First-principles data

r²SCAN predicts that Ta2VN5 [P21/c] has a calculated min. direct gap of 1.29 eV.
r²SCAN predicts that ThCr2Si2-type SrCo2P2 has an E_f of -0.85 eV/atom.
r²SCAN predicts that PdN2O2F4 [Cmce] has a calculated density of 3.00 g cm⁻³ and a cohesive energy E_c of 3.28 eV/atom.
r²SCAN predicts that Zr2ON2 [Immm, no. 71] has an E_f of -2.29 eV/atom.